First-principles data

Within PBEsol, HfNb2Sb (001) (space group Cmcm, orthorhombic) (film 7.1 angstroms in thickness) is found to have a γ_surf of 2.03 J/m^2.

Within HSE06, Cs2Sr2PAs (space group P4mm, tetragonal) is found to have an E_f of -0.85 eV atom⁻¹.

cesium hexachloroosmate (110) (space group Fm-3m, cubic) (film 10.8 angstroms in thickness) was studied in TASK, where its net magnetic moment μ equals 0.22 μB/atom.

Within PBEsol, Nb5VCoRh (space group Pmm2, orthorhombic) is found to have a DOS within ~0.4 eV of EF of 1.017 states/eV per atom, a Hill shear modulus of 91.04 GPa, a Young's modulus E in the Hill approximation of 239.2 GPa, a maximum zone-centre vibrational frequency of the computational cell of 309.2 cm^-1, a ΔH_mix relative to Nb6CoRh (Pm-3) and V6CoRh (Pm-3) of 29.09 meV per atom and a Hill-averaged Poisson ratio of 0.314.

Within PET-MAD-S 1.6 (machine-learned potential), the (10-10) surface of PdSn (space group P63/mmc) (10.6 Å film) is found to have a γ_surf of 0.92 J/m^2.

Within LDA, La3BiSe2 (10-10) (space group P-3m1, trigonal) (film 15.2 angstroms in thickness) is found to have a DOS within ~0.2 eV of EF of 0.551 states/eV per atom.

Within GAM, a nanosheet of Hf3VTe8 (space group R-3m, rhombohedral) (2 layers thick) (remark: doubtful) is found to have a net magnetic moment μ of 0.14 μB/atom.

Within HSE06, Ga2Se2Te (space group I4_1md, tetragonal) is found to have an E_f of -0.63 eV atom⁻¹.